Calculations on SiI3 adsorbed on Ni/Si-terminated NiSi(010) (axes b < a < c) with rev-vdW-DF2 (remark: an adsorbate has partly split; some starts fell apart, so it may be short-lived) yield a shortest adsorbate-to-substrate I–Ni bond distance of 2.61 angstrom, a shortest Si_ads–Si_surf distance of 2.40 angstrom, a shortest adsorbate-to-substrate I–Si bond distance of 2.73 angstrom and a length of the longest I-Si bond within the adsorbed species of 3.06 angstrom.